Task: estimate the Stillinger-Weber (force field) result for Cd6HgTe7 (R3m).
Answer: Hill-averaged shear modulus GH 19.06 GPa, isotropic Young's modulus in the Voigt–Reuss–Hill (VRH) scheme 49.76 GPa, C11 70.19 GPa, C12 30.05 GPa, C13 27.51 GPa and C33 72.64 GPa

Q: What does PET-MAD-S 1.6 (machine-learned potential) give for LaIrPd (Imma, #74)?
A: The Hill-averaged shear modulus GH is 29.81 GPa, the isotropic Young's modulus in the Voigt–Reuss–Hill (VRH) scheme is 82.93 GPa, the polycrystalline Poisson's ratio ν (Hill average) is 0.391, the aggregate compressional wave velocity VP is 3.660 km s⁻¹, the transverse elastic wave velocity in the polycrystal is 1.547 km s⁻¹ and the Debye temperature from elastic constants is 193.7 K.

Task: estimate the PET-OMat-S (machine-learned potential) result for Zr6MnSn2 (P-62m, #189).
Answer: Hill-averaged shear modulus GH 49.65 GPa, isotropic Young's modulus in the Voigt–Reuss–Hill (VRH) scheme 128.3 GPa, C11 170.0 GPa, C12 71.49 GPa, C13 79.53 GPa and C33 129.5 GPa

Q: What does SevenNet-l3i5 (machine-learned potential) give for BiInF6 (P-3, #147) (remark: doubtful: it relaxed to a cell whose proportions differ from the given one's by over 8%)?
A: The Hill-averaged shear modulus GH is 14.28 GPa, the isotropic Young's modulus in the Voigt–Reuss–Hill (VRH) scheme is 30.76 GPa, the Γ-point frequency of the computational cell's topmost phonon branch is 557.6 1/cm, the ΔE relative to the R-3 configuration is 5.364 meV/atom, the polycrystalline Poisson's ratio ν (Hill average) is 0.077 and the aggregate compressional wave velocity VP is 2.546 km s⁻¹.

Task: estimate the PET-MAD-S 1.6 (machine-learned potential) result for Ti6Ge2Pt (P-62m, #189) (on the lattice of Ti6Ge2Si).
Answer: Hill-averaged shear modulus GH 55.74 GPa, isotropic Young's modulus in the Voigt–Reuss–Hill (VRH) scheme 147.7 GPa, C11 239.5 GPa, C12 123.7 GPa, C13 117.5 GPa and C33 138.7 GPa

Q: What does SevenNet-0 (machine-learned potential) give for Y3Ga5O12 (Ia-3d)?
A: The Hill-averaged shear modulus GH is 73.43 GPa, the isotropic Young's modulus in the Voigt–Reuss–Hill (VRH) scheme is 189.7 GPa, the C11 is 242.9 GPa, the C12 is 106.6 GPa, the C44 is 77.14 GPa and the polycrystalline Poisson's ratio ν (Hill average) is 0.292.
As measured, it has a shear modulus of 92 GPa (garnet, single crystal, average from measured elastic constants, Brillouin scattering), a Young's modulus of 235 GPa (garnet, single crystal, average from measured elastic constants, Brillouin scattering), a C11 of 290 GPa (garnet), a C12 of 116 GPa (single crystal), a C44 of 95.52 GPa (garnet, single crystal) and a Poisson's ratio of 0.28 (garnet, single crystal, average from measured elastic constants, Brillouin scattering).

Q: What does PET-OMat-S (machine-learned potential) give for RhPdNi2Ga2 (P4mm, #99)?
A: The Hill-averaged shear modulus GH is 29.80 GPa, the isotropic Young's modulus in the Voigt–Reuss–Hill (VRH) scheme is 84.16 GPa, the C11 is 173.7 GPa, the C12 is 157.1 GPa, the C13 is 136.0 GPa and the C33 is 237.3 GPa.

Q: What does r2SCAN meta-GGA give for vacancy-ordered double perovskite Rb2SeBr6?
A: The Hill-averaged shear modulus GH is 7.67 GPa, the isotropic Young's modulus in the Voigt–Reuss–Hill (VRH) scheme is 19.52 GPa, the C11 is 21.56 GPa, the C12 is 10.59 GPa and the C44 is 9.61 GPa.

Q: What does PET-OMat-S (machine-learned potential) give for Cu8Ga (I4/mmm, #139)?
A: The Hill-averaged shear modulus GH is 45.25 GPa, the isotropic Young's modulus in the Voigt–Reuss–Hill (VRH) scheme is 122.0 GPa, the C11 is 214.7 GPa, the C12 is 71.78 GPa, the C13 is 117.4 GPa and the C33 is 165.9 GPa.

Task: estimate the SevenNet-0 (machine-learned potential) result for Ba2TiGeO6 (P4/mmm, #123).
Answer: Hill-averaged shear modulus GH 96.28 GPa, isotropic Young's modulus in the Voigt–Reuss–Hill (VRH) scheme 238.9 GPa, C11 298.8 GPa, C12 61.14 GPa, C13 103.2 GPa and C33 248.0 GPa

Task: estimate the PET-OMat-S (machine-learned potential) result for Fe5Pb (P4/mmm, #123).
Answer: Hill-averaged shear modulus GH 27.23 GPa, isotropic Young's modulus in the Voigt–Reuss–Hill (VRH) scheme 75.03 GPa, C11 147.6 GPa, C12 83.10 GPa, C13 88.95 GPa and C33 110.9 GPa

Q: What does SevenNet-0 (machine-learned potential) give for IrNi (I41/amd)?
A: The Hill-averaged shear modulus GH is 52.11 GPa, the isotropic Young's modulus in the Voigt–Reuss–Hill (VRH) scheme is 147.2 GPa, the C11 is 315.8 GPa, the C12 is 248.8 GPa, the C13 is 268.6 GPa and the C33 is 315.9 GPa.

Task: estimate the PET-OMAD-S (machine-learned potential) result for Re2GaC (C2/m, #12).
Answer: Hill-averaged shear modulus GH 81.31 GPa, isotropic Young's modulus in the Voigt–Reuss–Hill (VRH) scheme 220.2 GPa, relative energy vs. the P63/mmc polymorph 23.69 meV/atom, polycrystalline Poisson's ratio ν (Hill average) 0.354, aggregate compressional wave velocity VP 4.851 km s⁻¹ and transverse elastic wave velocity in the polycrystal 2.306 km s⁻¹

Q: What does MACE-MPA-0 (machine-learned potential) give for LaAuSe2 (Pnnm)?
A: The Hill-averaged shear modulus GH is 13.25 GPa, the isotropic Young's modulus in the Voigt–Reuss–Hill (VRH) scheme is 35.88 GPa, the polycrystalline Poisson's ratio ν (Hill average) is 0.354, the aggregate compressional wave velocity VP is 2.872 km s⁻¹, the transverse elastic wave velocity in the polycrystal is 1.365 km s⁻¹ and the Debye temperature from elastic constants is 149.1 K.

Task: estimate the PET-OMat-S (machine-learned potential) result for V6WMn (Cmmm, #65).
Answer: Hill-averaged shear modulus GH 43.55 GPa, isotropic Young's modulus in the Voigt–Reuss–Hill (VRH) scheme 121.7 GPa, polycrystalline Poisson's ratio ν (Hill average) 0.397, aggregate compressional wave velocity VP 5.500 km s⁻¹, transverse elastic wave velocity in the polycrystal 2.270 km s⁻¹ and Debye temperature from elastic constants 322.2 K

Task: estimate the SevenNet-0 (machine-learned potential) result for WCo2Pt (P4/mmm, #123).
Answer: Hill-averaged shear modulus GH 84.97 GPa, isotropic Young's modulus in the Voigt–Reuss–Hill (VRH) scheme 231.7 GPa, C11 378.5 GPa, C12 225.4 GPa, C13 243.6 GPa and C33 359.0 GPa